{"compound": "Ni2B", "space_group": "I4/mcm", "system": "C substituting for B, 1 in 8", "method": "r2SCAN", "lattice constant a [Å]": 4.905, "lattice constant c [Å]": 4.250, "mean distance from the doped site to its 10 nearest neighbours [Å]": 2.116, "change in volume per atom [%]": -0.044}
{"compound": "ordered Ge₁.₅Si₁.₅N₄", "space_group": "R3", "system": "O incorporated on the N sublattice (next to 3 Si), site fraction 1/16", "method": "r2SCAN", "lattice constant a [Å]": 9.432, "lattice constant c [Å]": 5.765, "mean distance from the doped site to its 3 nearest neighbours [Å]": 1.882, "change in volume per atom [%]": 1.736}
{"compound": "Al₅CuMoTa", "space_group": "P4/mmm", "system": "Ga incorporated on the Al sublattice (next to 6 Al, 2 Cu, 2 Mo and 2 Ta), site fraction 1/20", "method": "PBEsol", "lattice constant a [Å]": 3.778, "lattice constant c [Å]": 8.349, "mean distance from the doped site to its 12 nearest neighbours [Å]": 2.775, "change in volume per atom [%]": -0.109}
{"compound": "InGaO₃", "space_group": "R3c", "method": "r2SCAN", "lattice constant a [Å]": 5.265, "lattice constant c [Å]": 13.82, "density [g/cm³]": 6.982, "mean distance to the nearest neighbour [Å]": 1.980, "shortest distance between two atoms [Å]": 1.946}
{"compound": "ordered Hf₀.₅Zr₀.₅O₂", "space_group": "Pc", "system": "Y incorporated on the Zr sublattice, site fraction 1/4", "method": "r2SCAN", "lattice constant a [Å]": 5.216, "lattice constant b [Å]": 5.202, "lattice constant c [Å]": 5.325, "mean distance from the doped site to its 7 nearest neighbours [Å]": 2.273, "change in volume per atom [%]": 2.326}
{"compound": "ScInSe3", "space_group": "P3m1", "method": "r2SCAN+D3(BJ)", "lattice constant a [Å]": 3.992, "lattice constant c [Å]": 9.656, "density [g/cm³]": 4.944, "mean distance to the nearest neighbour [Å]": 2.593, "mean spacing of the layers [Å]": 9.656}
{"compound": "ordered SnSe₀.₅Te₀.₅", "space_group": "R3̄m", "method": "PBE", "lattice constant a [Å]": 4.410, "lattice constant c [Å]": 21.55, "density [g/cm³]": 6.093, "mean distance to the nearest neighbour [Å]": 3.083, "shortest distance between two atoms [Å]": 3.049}
{"compound": "Cd5HgSe5Te", "space_group": "P3m1", "system": "Li substituting for Cd (site 4 of 5), 1 in 15", "method": "PBEsol", "lattice constant a [Å]": 4.325, "lattice constant c [Å]": 21.34, "change in volume per atom [%]": -1.165}
{"compound": "MoZnSr₂O₆", "space_group": "I4/m", "system": "W incorporated on the Mo sublattice, site fraction 1/4", "method": "r2SCAN", "lattice constant a [Å]": 5.566, "lattice constant c [Å]": 8.022, "mean distance from the doped site to its 6 nearest neighbours [Å]": 1.917, "change in volume per atom [%]": 0.153}
{"compound": "Cu₅Lu", "space_group": "I4̄m2", "system": "-2% biaxial strain in the (001) plane", "method": "PBEsol", "lattice constant a [Å]": 4.776, "lattice constant c [Å]": 6.998}
{"compound": "ordered PtS₀.₂₅Se₁.₇₅", "system": "vanadium incorporated on the Pt sublattice (site 1 of 3) in a sheet, site fraction 1/8", "method": "PBE", "lattice constant a [Å]": 6.391, "lattice constant b [Å]": 7.331, "height between the outermost atoms [Å]": 2.943, "mean distance from the doped site to its 6 nearest neighbours [Å]": 2.543, "change in area per atom [%]": -2.520}
{"compound": "wurtzite MgO", "space_group": "P63mc", "method": "PBE", "lattice constant a [Å]": 3.312, "lattice constant c [Å]": 5.113, "density [g/cm³]": 2.756, "mean distance to the nearest neighbour [Å]": 1.990, "mean distance from Mg to its 4 nearest neighbours [Å]": 1.994, "experiment": "MgO (Fm-3m): density = 3570 kg/m³ (323 to 373 K)"}
{"compound": "ordered TiPtGe₀.₅Si₀.₅", "space_group": "P4̄m2", "method": "PBE", "lattice constant a [Å]": 4.198, "lattice constant c [Å]": 5.944}
{"compound": "beta-Si₃N₄", "space_group": "P6₃/m", "system": "C incorporated on the N sublattice (site 2 of 2), site fraction 1/24", "method": "PBE", "lattice constant a [Å]": 7.703, "lattice constant c [Å]": 2.921, "mean distance from the doped site to its 3 nearest neighbours [Å]": 1.818, "change in volume per atom [%]": 0.956}
{"compound": "Hf₂MgN₃I", "space_group": "P4/mmm", "method": "r2SCAN", "lattice constant a [Å]": 3.169, "lattice constant c [Å]": 10.44, "density [g/cm³]": 8.712, "mean distance to the nearest neighbour [Å]": 2.275, "mean distance from Mg to its 6 nearest neighbours [Å]": 2.216}
{"compound": "Cu₄KS₃", "space_group": "P4/mmm", "system": "Se incorporated on the S sublattice (8-fold site), site fraction 1/12", "method": "PBEsol", "lattice constant a [Å]": 3.809, "lattice constant c [Å]": 9.228, "mean distance from the doped site to its 8 nearest neighbours [Å]": 2.516, "change in volume per atom [%]": 1.011}
{"compound": "RuVO4", "space_group": "P21/c", "method": "PBEsol", "lattice constant a [Å]": 4.786, "lattice constant b [Å]": 4.768, "lattice constant c [Å]": 4.778, "density [g/cm³]": 6.580, "mean distance to the nearest neighbour [Å]": 1.929, "β of the conventional cell [°]": 90.47}
{"compound": "TaHfSe₃Te", "space_group": "Pm", "system": "S incorporated on the Se sublattice (site 4 of 6), site fraction 1/12", "method": "r2SCAN+D3(BJ)", "lattice constant a [Å]": 6.329, "lattice constant b [Å]": 3.640, "lattice constant c [Å]": 12.75, "mean distance from the doped site to its 3 nearest neighbours [Å]": 2.494, "change in volume per atom [%]": -0.584}
{"compound": "Nb₂TaN₃", "space_group": "Cm", "system": "Hf incorporated on the Nb sublattice (site 1 of 4), site fraction 1/12", "method": "PBE", "lattice constant a [Å]": 10.76, "lattice constant b [Å]": 2.915, "lattice constant c [Å]": 8.741, "mean distance from the doped site to its 6 nearest neighbours [Å]": 2.268, "change in volume per atom [%]": 0.445}
{"compound": "SbSeI", "space_group": "Pnma", "system": "Te incorporated on the I sublattice, 25% Te-doped", "method": "PBE+D3(BJ)", "lattice constant a [Å]": 8.587, "lattice constant b [Å]": 4.012, "lattice constant c [Å]": 10.46, "mean distance from the doped site to its 2 nearest neighbours [Å]": 2.953, "change in volume per atom [%]": -2.188}
{"compound": "BAs", "system": "Al substituting for B in a sheet, 1 in 16", "method": "PBE", "lattice constant a [Å]": 3.389, "height between the outermost atoms [Å]": 2.047, "mean distance from the doped site to its 3 nearest neighbours [Å]": 2.361, "change in area per atom [%]": -0.168}
{"compound": "PtCuAl4", "space_group": "I422", "system": "In substituting for Al, 6.25% In", "method": "PBE", "lattice constant a [Å]": 6.184, "lattice constant c [Å]": 5.029, "mean distance from the doped site to its 15 nearest neighbours [Å]": 3.073, "change in volume per atom [%]": 1.765}
{"compound": "InGaAs2", "space_group": "Pm", "method": "PBEsol", "lattice constant a [Å]": 9.912, "lattice constant b [Å]": 4.145, "lattice constant c [Å]": 9.931}
{"compound": "α-Rh₂As", "system": "P incorporated on the As sublattice, site fraction 1/8", "method": "r2SCAN", "lattice constant a [Å]": 5.673, "mean distance from the doped site to its 8 nearest neighbours [Å]": 2.405, "change in volume per atom [%]": -1.177}